## Cu$_4$Fe (R-3m, rhombohedral)
r2SCAN meta-GGA results
electronic density of states at the Fermi level N(E$_F$): 0.44 per eV per atom

## MgIrAs (Pnma)
r2SCAN meta-GGA results
electronic density of states at the Fermi level N(E$_F$): 0.32 per eV per atom

## Sn$_2$Ni$_2$Sr (Fddd, orthorhombic)
r2SCAN meta-GGA results
electronic density of states at the Fermi level N(E$_F$): 0.60 per eV per atom

## MoRu3 (Pmmn)
r2SCAN meta-GGA results
electronic density of states at the Fermi level N(E$_F$): 0.98 per eV per atom